Simulation summary

| Crystal | Symmetry | System | Method | Remark | Effective defect formation energy in the stoichiometric compound at low temperature [eV] |
|---|---|---|---|---|---|
| CuAl2 | I4/mcm | Cu vacancy | RPBE + dilute-defect thermodynamics | not checked against measurements | 0.84 |
| hexagonal VSi2 | P6222, No. 180 | Si_i center | PBEsol + dilute-defect thermodynamics | not checked against measurements | 4.73 |
| hexagonal TaSi2 | P6222, No. 180 | V_Si center | RPBE + dilute-defect thermodynamics | not checked against measurements | 1.74 |
| cubic Al3Li | Pm-3m, No. 221 | Al_Li center | r2SCAN + dilute-defect thermodynamics | not checked against measurements | 0.25 |
| orthorhombic HfSi2 | Cmcm, No. 63 | V_Si center, Si site, Wyckoff 4c, nearest neighbor Si, dNN = 2.58 Å | PBEsol + dilute-defect thermodynamics | not checked against measurements | 1.42 |
| orthorhombic HfSi | Pnma, No. 62 | Hf_Si center | r2SCAN + dilute-defect thermodynamics | not checked against measurements | 5.23 |
| monoclinic Al8Mo3 | C2/m, No. 12 | V_Al center, Al 4i site having Mo as its 1NN at 2.55 Å, cell setting with β = 101° | PBEsol + dilute-defect thermodynamics | not checked against measurements | 1.93 |
| tetragonal Hf2Si | I4/mcm, No. 140 | Hf_Si center | r2SCAN + dilute-defect thermodynamics | not checked against measurements | 3.94 |
| ScAl | Pm-3m | Al vacancy | r2SCAN + dilute-defect thermodynamics | not checked against measurements | 0.90 |
| Zr3Al | Pm-3m | Zr on Al's site | r2SCAN + dilute-defect thermodynamics | not checked against measurements | 0.86 |
| orthorhombic Rh2Si | Pnma, No. 62 | V_Rh center, Rh 4c site with nearest-neighbor Si at 2.39 Å | RPBE + dilute-defect thermodynamics | not checked against measurements | 1.37 |
| trigonal Pt2Al3 | P-3m1, No. 164 | Pt_Al center, 2d Wyckoff site of Al | PBEsol + dilute-defect thermodynamics | not checked against measurements | 2.58 |
| tetragonal Re2Al | I4/mmm, No. 139 | V_Re center | r2SCAN + dilute-defect thermodynamics | not checked against measurements | 2.66 |
| tetragonal LaSi2 | I41/amd, No. 141 | Si_i center | PBEsol + dilute-defect thermodynamics | not checked against measurements | 2.42 |
| orthorhombic PdSi | Pnma, No. 62 | V_Si center | RPBE + dilute-defect thermodynamics | not checked against measurements | 0.75 |
| cubic RuSi | Pm-3m, No. 221 | V_Si center | r2SCAN + dilute-defect thermodynamics | not checked against measurements; may not be converged with the cell's size | 0.37 |